HSE06 on r2SCAN geometries run on melt-quenched amorphous InGaZnO₄ (quench rate 270 K/ps), Ga atom (bonded to 4 O; 3.24 Å from the defect) at interstitial H (charge -1; as H on metal; nearest metals In at 1.7 Å, Zn at 3.0 Å, Ga at 3.2 Å, Zn at 3.4 Å and Zn at 3.5 Å) (remark: such values missed their lab check; a learned potential made the glass; usually not the lowest form at this charge) finished: ⁷¹Ga quadrupole coupling constant (C_Q) = 15.3 MHz